First-principles data

formula	space group	system	functional	remark	result
Bi3SbS3	P21/m, no. 11	under biaxial strain of -2% in the (100) plane	r²SCAN	-	longest Sb–neighbour distance in the first coordination sphere 3.365 Å; relative change in the (100) interplanar spacing 1.644 %
CoPdAs	F-43m, no. 216	-	r²SCAN	doubtful: two programs disagree under PBEsol	refractive index at 589 nm 2.486; refractive index at 193 nm 1.716
NaMg2AlSeS3	Cm, no. 8	under biaxial strain of -1% in the (010) plane	HSE06	-	lattice constant a 8.417 Å; lattice parameter b 8.664 Å; lattice constant c 6.569 Å; crystallographic density Dx 2.435 g/cm³; mean NN distance 2.374 Å; shortest Se nearest-neighbour distance 2.374 Å
Sc3NbMn4	Pmmm	-	r²SCAN	doubtful: it includes the strain energy of another functional's geometry	enthalpy of formation 0.13 eV/atom
CdAuP	P63/mmc, no. 194	-	TM	-	calculated bandgap energy 0.00 eV
BeSe	P63/mmc	at 8 GPa	r²SCAN	-	orientationally averaged effective hole mass (harmonic average) 0.397 m₀
Pd7Ge	Fm-3m, no. 225	-	r²SCAN	-	DOS near EF (about ±0.2 eV) 1.238 states/eV per atom; modulus of rigidity (Hill average) 40.33 GPa; modulus of elasticity (Hill average) 112.7 GPa; elastic modulus C11 212.1 GPa; elastic modulus C12 169.8 GPa; elastic modulus C44 62.02 GPa
CdInGaGeN4	I-4, no. 82	under uniaxial strain of -2% in the [100] direction	r²SCAN	-	effective mass of electrons 0.11 m₀